DFT results

crystal & system & method & remark & result \\
\hline
the fcc Rh(111) / 2 atomic planes of bcc Mo(110) / fcc Rh(111) junction & listed from the bottom up, matched at 6:5:6 surface cells, strained by up to 3%, each crystal's close-packed rows turned from the last one's by 19° then 19°, the two leads twinned & r2SCAN & an idealized interface & bottom Rh net Bader charge per unit interface area -4.1 e/nm²; net charge per unit area of the Mo from Bader analysis 8.3 e/nm²; net Bader charge of the upper Rh normalised to interface area -4.1 e/nm² \\
fcc Rh(111) / 7 atomic planes of Ta-terminated WC-type TaN(0001) / fcc Rh(111) junction & stack listed bottom to top, 16:13:16 surface unit cells, maximum strain 1%, twist between close-packed rows of successive crystals 14° then 14°, leads twinned & r2SCAN & an idealized interface & bottom Rh net Bader charge per unit interface area -6.4 e/nm²; net Bader charge of the TaN normalised by interface area 12.8 e/nm²; net Bader charge of the upper Rh normalised to interface area -6.4 e/nm² \\
fcc Rh(111) / Pd3Si-terminated Fe2P-type Pd2Si(0001) junction & layers listed bottom to top, 16:3 commensurate supercell, up to 2.1% strain, close-packed directions misaligned by 21° between successive crystals & r2SCAN & an idealized interface; a lower structure may exist & bottom Rh net Bader charge per unit interface area -2.1 e/nm²; areal net Bader charge of the upper Pd$_{2}$Si 2.1 e/nm² \\
fcc Rh(111) – a-W$_{2}$C – fcc Rh(111) junction, a-W$_{2}$C melt-quenched and about 10 Å thick & selected as lowest-energy of 3 small samples, stacking from the bottom, close-packed rows parallel, aligned leads & r2SCAN & a learned potential made the glass & bottom Rh net Bader charge per unit interface area -4.1 e/nm²; net Bader charge of the W$_{2}$C normalised by interface area 7.0 e/nm²; net Bader charge of the upper Rh normalised to interface area -2.9 e/nm² \\
interface between fcc Rh(111) and C40-type VSi$_{2}$(0001) & bottom-to-top order, commensurate at 3:1 surface unit cells, ≤1.4% strain, close-packed directions aligned & r2SCAN & an idealized interface & bottom Rh net Bader charge per unit interface area -7.0 e/nm²; areal net Bader charge of the upper VSi$_{2}$ 7.0 e/nm² \\
the fcc Rh(001) / 4 atomic planes of rock-salt TiN(001) / fcc Rh(001) junction & listed from the bottom up, matched at 5:4:5 surface cells, strained by up to 0.3%, each crystal's close-packed rows turned from the last one's by 27° then 27° & r2SCAN & an idealized interface & bottom Rh net Bader charge per unit interface area -2.6 e/nm²; net Bader charge of the TiN normalised by interface area 5.1 e/nm²; net Bader charge of the upper Rh normalised to interface area -2.6 e/nm² \\
two-terminal structure with fcc Rh(111) leads joined by a bcc Ta(110) film of 7 atomic layers & layers given from bottom to top, coincidence supercell of 11:9:11 surface cells, strain ≤ 0.4%, close-packed directions rotated by 5° then 5° from one crystal to the next, both leads in the same orientation & r2SCAN & an idealized interface & bottom Rh net Bader charge per unit interface area -6.3 e/nm²; net charge per unit area of the Ta from Bader analysis 12.7 e/nm²; net Bader charge of the upper Rh normalised to interface area -6.4 e/nm² \\
fcc Rh(111) / 4 atomic planes of fcc Ir(111) / fcc Rh(111) junction & bottom to top, strain up to 0.8%, close-packed rows parallel, leads aligned & r2SCAN & an idealized interface; a lower structure may exist & bottom Rh net Bader charge per unit interface area 0.5 e/nm²; net charge per unit area of the Ir from Bader analysis -1.1 e/nm²; net Bader charge of the upper Rh normalised to interface area 0.5 e/nm² \\
interface between fcc Rh(111) and WSi$_{2}$(110) (space group C11b) & bottom-to-top order, commensurate at 3:1 surface unit cells, ≤1.7% strain, close-packed directions aligned & r2SCAN & an idealized interface & bottom Rh net Bader charge per unit interface area -5.4 e/nm²; areal net Bader charge of the upper WSi$_{2}$ 5.4 e/nm² \\